DFT results

V20PdSi4C7 [Cmm2, orthorhombic] was studied in r2SCAN meta-GGA, where its crystal density equals 6.19 g cm⁻³, its energy above the lowest-energy combination of other phases equals 119 meV per atom, its cohesive energy per atom equals 5.78 eV/atom and its density of states at the Fermi level equals 0.45 per eV per atom.

Within r2SCAN meta-GGA, antiperovskite Yb3PbO is found to have a crystal density of 11.22 g cm⁻³, an energy above the lowest-energy combination of other phases of -57 meV per atom, a cohesive energy per atom of 4.06 eV/atom and a density of states at the Fermi level of 0.29 per eV per atom.

Within r2SCAN+U+rVV10, ilmenite-type manganese metastannate is found to have a crystal density of 6.14 g cm⁻³ and an energy above the lowest-energy combination of other phases of -3 meV per atom.

CaIr2Ge2 [I4/mmm] was studied in r2SCAN meta-GGA, where its crystal density equals 10.56 g cm⁻³, its cohesive energy per atom equals 5.55 eV/atom and its density of states at the Fermi level equals 0.248 per eV per atom.

Within r2SCAN+rVV10, ZrAu3 [Pmmn, orthorhombic] is found to have a crystal density of 15.73 g cm⁻³, an energy above the lowest-energy combination of other phases of -20 meV per atom, a cohesive energy per atom of 4.91 eV/atom and a density of states at the Fermi level of 0.48 per eV per atom.

MoTeSe [Pnma, orthorhombic] was studied in r2SCAN+D4, where its crystal density equals 7.07 g cm⁻³ and its energy above the lowest-energy combination of other phases equals 14 meV per atom.

Within r2SCAN meta-GGA, Sc3GaN [Pm-3m, cubic] is found to have a crystal density of 4.35 g cm⁻³, an energy above the lowest-energy combination of other phases of -83 meV per atom, a cohesive energy per atom of 5.23 eV/atom and a density of states at the Fermi level of 0.44 per eV per atom.

Within r2SCAN+rVV10, AgCd2InSe4 [I-42m] is found to have a crystal density of 5.66 g cm⁻³, an energy above the lowest-energy combination of other phases of 1 meV per atom and a cohesive energy per atom of 3.02 eV/atom.

Within r2SCAN+rVV10, CuPdSe2 [C2/m] is found to have a crystal density of 6.99 g cm⁻³, an energy above the lowest-energy combination of other phases of 102 meV per atom, a cohesive energy per atom of 3.68 eV/atom and a density of states at the Fermi level of 0.25 per eV per atom.

ErNi3Al9 [R32, rhombohedral] was studied in r2SCAN meta-GGA, where its crystal density equals 4.75 g cm⁻³, its energy above the lowest-energy combination of other phases equals -26 meV per atom and its density of states at the Fermi level equals 0.17 per eV per atom.

Within r2SCAN+U+rVV10, CaMg3Cr8F48 [P-1, triclinic] is found to have a crystal density of 3.29 g cm⁻³ and an energy above the lowest-energy combination of other phases of 2 meV per atom.

NaTl-type LiIn was studied in r2SCAN meta-GGA, where its crystal density equals 5.08 g cm⁻³, its energy above the lowest-energy combination of other phases equals 12 meV per atom, its cohesive energy per atom equals 2.35 eV/atom and its density of states at the Fermi level equals 0.16 per eV per atom. Measurements on it find a density of 5.158 g/cm³ (single crystal, 293 K).